With r2SCAN+rVV10, we obtain for Bi₃AsS₃ in P2₁/m, no. 11 an electric field gradient Vzz at As of -3.90 ×10²¹ V/m², an EFG asymmetry (As) of 0.07, an As quadrupolar coupling magnitude of 29.3 MHz and a highest ν_NQR(As) of 14.7 MHz.
Calculations on PuI₂Cl₆ in C2/c, no. 15 with r2SCAN+rVV10 yield an electric field gradient Vzz at I of 190 ×10²¹ V/m², an EFG asymmetry (I) of 0.01, an I quadrupolar coupling magnitude of 3163 MHz and a highest ν_NQR(I) of 949 MHz.
Calculations on C11H10Br2N4 in C2/c with r2SCAN+rVV10 yield an electric field gradient Vzz at Br of 75.8 ×10²¹ V/m², an EFG asymmetry (Br) of 0.02, a Br quadrupolar coupling magnitude of 566 MHz and a highest ν_NQR(Br) of 283 MHz.
With r2SCAN meta-GGA, we obtain for Sr₂PdZnGa₂ intermetallic in Ibam, no. 72 an electric field gradient Vzz at Ga of 1.35 ×10²¹ V/m², an EFG asymmetry (Ga) of 0.61, a Ga quadrupolar coupling magnitude of 5.57 MHz and a highest ν_NQR(Ga) of 2.95 MHz.